Computed values

crystal  symmetry  method  bulk elastic modulus [GPa]
IrGe  #62  r2SCAN  186
MnSnRuO6  #102  r2SCAN+U  213
V13Rh3  #38  r2SCAN  220
Sr2Ir3Sn  #166  r2SCAN  127
RhPt2Ga2  #164  r2SCAN  186
CaTiTeO6  #163  r2SCAN  111
Ag(NH3)Br  #11  r2SCAN+rVV10  20
La3Co7C2  #166  r2SCAN  122
SrPt2O4  #88  r2SCAN  110
Ti2WGa  #123  r2SCAN  160
MgCoSnF6  P312  r2SCAN+U  76
K2ZrTe3  #14  r2SCAN+rVV10  18
DyAl2Si2  P-3m1  r2SCAN  85
TmPdGa2  #63  r2SCAN  112
AgSbSe  #62  r2SCAN+rVV10  46
C3H7N3O5  #15  r2SCAN+rVV10  26